Computed values

According to PW6B95-D3(BJ)//ωB97X-D3(BJ), the gas-phase reaction Hf(CH3)2Cp2 + SiCl(OSiH3)3 → Hf(CH3)2CpCl + Si(OSiH3)3(cyclo[CHCHCHCHCH]) (second reactant: a molecular model of a chloride; surface modeled: silica) (remark: not checked against measurements) has a reaction enthalpy at 298 K of 61.6 kJ/mol.
At the ωB97M-V//ωB97X-D3(BJ) level, the homogeneous gas-phase protolytic reaction between InCl2F and HCl producing InCl3 and HF shows a reaction enthalpy at 298 K of -53.2 kJ/mol, a Gibbs energy of reaction at 100 °C and 1 bar of -48.1 kJ/mol, a Gibbs energy of reaction at 200 °C and 1 bar of -46.6 kJ/mol, a Gibbs energy of reaction at 300 °C and 1 bar of -45.2 kJ/mol and a Gibbs energy of reaction at 400 °C and 1 bar of -43.7 kJ/mol.
According to PW6B95-D3(BJ)//ωB97X-D3(BJ), the gas-phase reaction Si(OCH3)3(CH2CH2CH3) + Si(OH)(OSiH3)3 → Si(OH)(OCH3)2(CH2CH2CH3) + Si(OCH3)(OSiH3)3 (second reactant: a molecular model of a lone silanol; surface modeled: silica) (remark: not checked against measurements) has a reaction enthalpy at 298 K of -3.0 kJ/mol.
According to r2SCAN-D4//ωB97X-D3(BJ), the gas-phase abstraction Sc(Me-amd)Cp2 + H → Sc(CH3NC(CH2)NCH3)Cp2 + H2 (Me-amd: N,N'-dimethylacetamidinate) (remark: the same calculation in ωB97M-V missed its lab check on transition metals' reaction enthalpies) has a reaction enthalpy at 298 K of -50.3 kJ/mol.
At the ωB97M-V//ωB97X-D3(BJ) level, the gas-phase abstraction SiCl(CH3)3 + CH3 → Si(CH3)3 + CH3Cl shows a reaction enthalpy at 298 K of 148.6 kJ/mol, a Gibbs energy of reaction at 100 °C and 1 bar of 143.6 kJ/mol, a Gibbs energy of reaction at 200 °C and 1 bar of 142.9 kJ/mol, a Gibbs energy of reaction at 300 °C and 1 bar of 142.4 kJ/mol and a Gibbs energy of reaction at 400 °C and 1 bar of 142.1 kJ/mol.
According to ωB97M-V//ωB97X-D3(BJ), the gas-phase ligand exchange TiBr4 + Ga(CH3)3 → Ti(CH3)Br3 + Ga(CH3)2Br (remark: not checked against measurements) has a reaction enthalpy at 298 K of -11.4 kJ/mol, a Gibbs energy of reaction at 100 °C and 1 bar of -19.0 kJ/mol, a Gibbs energy of reaction at 200 °C and 1 bar of -21.8 kJ/mol, a Gibbs energy of reaction at 300 °C and 1 bar of -24.9 kJ/mol and a Gibbs energy of reaction at 400 °C and 1 bar of -28.1 kJ/mol.
At the r2SCAN-D4//ωB97X-D3(BJ) level, the gas-phase reaction Hf(MeCp)2(CH3)2 + Si(NH2)4 → Hf(MeCp)(CH3)2(NH2) + Si(NH2)3(cyclo[C(CH3)CHCHCHCH]) (second reactant: a molecular model of an amino group; surface modeled: silicon nitride) (remark: not checked against measurements) shows a reaction enthalpy at 298 K of 146.3 kJ/mol.
According to r2SCAN-D4//ωB97X-D3(BJ), WOF4 + SiCl4 → WOClF3 + SiCl3F (gas-phase ligand exchange) (remark: not checked against measurements) has a reaction enthalpy at 298 K of -27.2 kJ/mol.
At the PBE0-D3(BJ)//ωB97X-D3(BJ) level, the gas-phase reaction RuCp2 + Si(OCH3)(OSiH3)3 → Ru(CH3O)Cp + Si(OSiH3)3(cyclo[CHCHCHCHCH]) (second reactant: a molecular model of a methoxy group; surface modeled: silica) (remark: not checked against measurements) shows a reaction enthalpy at 298 K of 333.9 kJ/mol.
According to ωB97M-V//ωB97X-D3(BJ), GeH4 + SiH2I2 → GeH3I + SiH3I (gas-phase ligand exchange) (remark: not checked against measurements) has a reaction enthalpy at 298 K of 0.6 kJ/mol, a Gibbs energy of reaction at 100 °C and 1 bar of -4.1 kJ/mol, a Gibbs energy of reaction at 200 °C and 1 bar of -5.6 kJ/mol, a Gibbs energy of reaction at 300 °C and 1 bar of -7.1 kJ/mol and a Gibbs energy of reaction at 400 °C and 1 bar of -8.7 kJ/mol.
At the PW6B95-D3(BJ)//ωB97X-D3(BJ) level, the gas-phase protolysis ScCp2Cl + HI → ScCp2I + HCl (remark: the same calculation in ωB97M-V missed its lab check on transition metals' reaction enthalpies) shows a reaction enthalpy at 298 K of -0.3 kJ/mol.
According to PW6B95-D3(BJ)//ωB97X-D3(BJ), the homogeneous gas-phase protolytic reaction between Ti(CH3)Cl3 and CH3OH producing Ti(CH3O)Cl3 and CH4 (remark: the same calculation in ωB97M-V missed its lab check on transition metals' reaction enthalpies) has a reaction enthalpy at 298 K of -178.2 kJ/mol.
According to ωB97M-V//ωB97X-D3(BJ), the protonolysis reaction PtCl2(CO)2 + CH3C(O)OH → Pt(CH3C(O)O)Cl(CO)2 + HCl in the gas phase (remark: this method missed its lab check on transition metals' reaction enthalpies; a species has a lower, rearranged form) has a reaction enthalpy at 298 K of 57.4 kJ/mol, a Gibbs energy of reaction at 100 °C and 1 bar of 65.9 kJ/mol, a Gibbs energy of reaction at 200 °C and 1 bar of 68.6 kJ/mol, a Gibbs energy of reaction at 300 °C and 1 bar of 71.3 kJ/mol and a Gibbs energy of reaction at 400 °C and 1 bar of 74.0 kJ/mol.
At the CCSD(T)//ωB97X-D3(BJ) level, GeH3Cl + SiH4 → GeH4 + SiH3Cl (gas-phase ligand exchange) (remark: not checked against measurements) shows a reaction enthalpy at 298 K of -22.0 kJ/mol.
At the CCSD(T)//ωB97X-D3(BJ) level, the gas-phase oxidative addition Rh(EtCp) + CH4 → RhH(EtCp)(CH3) (remark: the same calculation in ωB97M-V missed its lab check on transition metals' reaction enthalpies) shows a reaction enthalpy at 298 K of -87.7 kJ/mol.
At the r2SCAN-D4//ωB97X-D3(BJ) level, MoOF4 + Zn(C2H5)2 → MoO(C2H5)F3 + Zn(C2H5)F (gas-phase ligand exchange) (remark: not checked against measurements) shows a reaction enthalpy at 298 K of -1.8 kJ/mol.
According to PBE0-D3(BJ)//ωB97X-D3(BJ), the protonolysis reaction AlH(CH3)2 + (CH3)2NNH2 → Al(CH3N(CH3)NH)(CH3)2 + H2 in the gas phase has a reaction enthalpy at 298 K of -89.3 kJ/mol.
At the ωB97M-V//ωB97X-D3(BJ) level, the homogeneous gas-phase protolytic reaction between Ir(CH3O)F5 and CH3OH producing Ir(CH3O)2F4 and HF (remark: this method missed its lab check on transition metals' reaction enthalpies; strong spin-orbit coupling is left out) shows a reaction enthalpy at 298 K of -54.6 kJ/mol, a Gibbs energy of reaction at 100 °C and 1 bar of -44.0 kJ/mol, a Gibbs energy of reaction at 200 °C and 1 bar of -41.3 kJ/mol, a Gibbs energy of reaction at 300 °C and 1 bar of -38.8 kJ/mol and a Gibbs energy of reaction at 400 °C and 1 bar of -36.5 kJ/mol.
According to ωB97M-V//ωB97X-D3(BJ), the gas-phase addition MoO2(acac)2 + BCl3 → MoO(BCl2O)(acac)2Cl (acac: acetylacetonate) (remark: not checked against measurements) has a reaction enthalpy at 298 K of -26.6 kJ/mol, a Gibbs energy of reaction at 100 °C and 1 bar of 43.6 kJ/mol, a Gibbs energy of reaction at 200 °C and 1 bar of 63.3 kJ/mol, a Gibbs energy of reaction at 300 °C and 1 bar of 83.0 kJ/mol and a Gibbs energy of reaction at 400 °C and 1 bar of 102.7 kJ/mol.
According to r2SCAN-D4//ωB97X-D3(BJ), the gas-phase silylation Sc(Me-amd)3 + SiH4 → Sc(Me-amd)2(SiH3) + HMe-amd (HMe-amd: N,N'-dimethylacetamidine, Me-amd: N,N'-dimethylacetamidinate) (remark: not checked against measurements) has a reaction enthalpy at 298 K of 171.8 kJ/mol.
At the r2SCAN-D4//ωB97X-D3(BJ) level, the gas-phase ligand exchange Ti(CH3)2I2 + Al(CH3)3 → Ti(CH3)3I + Al(CH3)2I (remark: not checked against measurements) shows a reaction enthalpy at 298 K of 21.0 kJ/mol.
According to ωB97M-V//ωB97X-D3(BJ), the gas-phase ligand exchange Ir(acac)(CO)2 + TiCl4 → IrCl(CO)2 + Ti(acac)Cl3 (acac: acetylacetonate) (remark: not checked against measurements) has a reaction enthalpy at 298 K of 58.2 kJ/mol, a Gibbs energy of reaction at 100 °C and 1 bar of 46.3 kJ/mol, a Gibbs energy of reaction at 200 °C and 1 bar of 43.5 kJ/mol, a Gibbs energy of reaction at 300 °C and 1 bar of 40.6 kJ/mol and a Gibbs energy of reaction at 400 °C and 1 bar of 37.8 kJ/mol.
According to PW6B95-D3(BJ)//ωB97X-D3(BJ), the gas-phase abstraction Cu(dmap)2 + OH → Cu(CH3N(CH3)CH2C(CH3)O)(dmap) + H2O (dmap: 1-dimethylamino-2-propoxide) (remark: the same calculation in ωB97M-V missed its lab check on transition metals' reaction enthalpies) has a reaction enthalpy at 298 K of -212.2 kJ/mol.
At the PBE0-D3(BJ)//ωB97X-D3(BJ) level, the gas-phase protolysis Ru(CH2CHCH2)2(cod) + HI → Ru(CH2CHCH2)(cod)I + CH3CHCH2 (cod: 1,5-cyclooctadiene) (remark: the same calculation in ωB97M-V missed its lab check on transition metals' reaction enthalpies) shows a reaction enthalpy at 298 K of -40.8 kJ/mol.